Calculated properties

We ran DFT (r2SCAN) on Ba$_{3}$Sb$_{2}$O$_{8}$ in R$\bar{3}$m, #166 and found that its electronic contribution to the dielectric constant from r2SCAN is 3.48.

When the (1 1 3) surface of Co$_{8}$Ni$_{3}$ intermetallic in C2/m, #12 is calculated with DFT (r2SCAN), the specific surface energy is 2.28 J m⁻².

We ran r2SCAN+rVV10 on the (1 0 1) surface of Ba$_{3}$Sn$_{2}$ intermetallic in P4$_{3}$2$_{1}$2, #96 and found that its specific surface energy is 0.69 J m⁻².

We ran DFT (r2SCAN) on the (2 0 1) surface of SrMgO$_{2}$ (strontium magnesium oxide) in Pnma, #62 and found that its specific surface energy is 1.18 J m⁻².

When the point defect Cu$_{\mathrm{i}}$ in alpha-Ta$_{3}$Ge is calculated with DFT (r2SCAN), the interstitial copper binding energy is -2.88 eV, the excess volume of the cell with one added Cu atom over the pristine cell is 14.2 Å3 and the Δμ$_{tot}$ of the cell upon incorporation of a single Cu atom is 0.00 μ_B.

When Na$_{8}$Al$_{6}$Si$_{6}$O$_{25}$ in R3, #146 is calculated with DFT (r2SCAN), the total magnetic moment per atom is 0.00 Bohr magnetons per atom.

We ran the study of a defect in DD-RSH-CAM (with r2SCAN+rVV10's lattice and size correction) on B on C's site in Ac(CN2)Cl in P21/m and found that its donor level below the CBM (DD-RSH-CAM) is 4.46 eV, its DD-RSH-CAM acceptor transition level of the defect relative to the valence band maximum is 1.92 eV and its DD-RSH-CAM depth of the defect's deepest level from the nearer band edge is 1.92 eV.

We ran DFT (r2SCAN) on Hf2AlN MAX phase in P63/mmc (elements: metals) and found that its E$_{form}$ of the lowest-energy stoichiometric antisite pair is 2.76 eV.

We ran DFT (r2SCAN) on a (10$\bar{1}$2)-oriented LaGaTeO$_{6}$ surface in P$\bar{3}$1c, #163 and found that its IP is 6.71 eV.

When Nb$_{16}$V$_{15}$TeO$_{80}$ in Cm, #8 is calculated with DFT (PBEsol), the E$_{form}$ is -2.50 eV per atom.

When SrHf$_{3}$N$_{4}$ (strontium hafnium nitride) in P6$_{3}$/mmc, #194 is calculated with DFT (r2SCAN), the mean atomic volume is 12.8 Å³/atom.

When the (130) surface of BaMg2Au3 in Cmcm is calculated with DFT (r2SCAN), the specific surface energy is 0.70 J m⁻².

When the (001) surface of BiSnSe2Br in Pnma is calculated with r2SCAN+rVV10, the IP is 5.88 eV.

We ran DFT (PBEsol) on Y$_{4}$AsTe$_{3}$ in Cmmm, #65 and found that its bulk modulus B is 69 GPa.

Experiment gives Sr3Cu2Sc2O5S2 (I4/mmm) an optical gap of 3.1 eV (polycrystal, direct, bulk sample). We ran DFT (r2SCAN) on Sr$_{3}$Cu$_{2}$Sc$_{2}$O$_{5}$S$_{2}$ in I4/mmm, #139 and found that its theoretical direct band gap is 2.26 eV and its bandgap calculated with spin–orbit coupling (SOC) is 2.24 eV.

We ran DFT (r2SCAN) on CsFe$_{4}$As$_{2}$ (cesium iron arsenide) in R$\bar{3}$m, #166 and found that its mean atomic volume is 19.7 Å³/atom.

When ScInSn intermetallic in Cmcm, #63 is calculated with DFT (r2SCAN), the weighted surface energy of the Wulff shape is 0.82 J m⁻², the largest {hkl} Wulff area fraction is 39 %, the flatness of the Wulff construction is 1.23, the particle elongation (Gibbs–Wulff construction) is 1.15, the Wadell sphericity of the Wulff polyhedron is 0.92 and the formation energy of a 5 nm nanoparticle is -0.322 eV per atom.

In experiments on Ca2Si (Pnma), the band gap is 0.9 eV (298 K). When cubic Ca$_{2}$Si is calculated with hybrid DFT (HSE06), the theoretical energy band gap is 1.02 eV.

We ran DFT (r2SCAN) on Tm$_{3}$Ir$_{2}$Cd intermetallic in P4/mmm, #123 (remark: 4f moments left out) and found that its total magnetic moment per atom is 0.00 Bohr magnetons per atom.

When Bi$_{4}$O$_{4}$Se$_{3}$ in Amm2, #38 is calculated with hybrid DFT (HSE06), the theoretical direct band gap is 1.60 eV, the bandgap calculated with spin–orbit coupling (SOC) is 0.66 eV, the crystal density is 8.71 g/cm³ and the energy relative to competing phases is 51 meV atom⁻¹.

When InB$_{3}$O$_{6}$ in C2, #5 is calculated with DFT (r2SCAN), the total magnetic moment per atom is 0.00 Bohr magnetons per atom.

When Ca8CrMo15O32 in C2/m is calculated with r2SCAN+U, the total magnetic moment per atom is 0.00 Bohr magnetons per atom.

We ran hybrid DFT (HSE06) on In$_{7}$CrV$_{8}$O$_{32}$ (indium chromium vanadium oxide) in C2/m, #12 and found that its E$_{form}$ is -2.15 eV per atom.

When a (2 0 $\bar{1}$)-oriented monoclinic Y$_{2}$O$_{3}$ surface in C2/m, #12 is calculated with the study of adsorption in HSE06 (starting from r2SCAN's structures), the OH adsorption energy (HSE06) is 1.73 eV.